{"formula": "CdLa2O6Sn", "sg": "P21/c, no. 14", "case": "carriers: holes", "xc": "HSE06", "m_h* in the lightest direction (HSE06) [m_e]": 0.75, "HSE06-calculated hole mass m_h along the highest-mass direction [m_e]": 4.68, "valence-band DOS effective mass m_d* from HSE06 [m_e]": 1.56, "assured m*_DOS,h (HSE06) [m_e]": 1.52, "valence band complexity factor N_v*K* from HSE06": 1.3, "assured HSE06 complexity factor for holes": 1.3}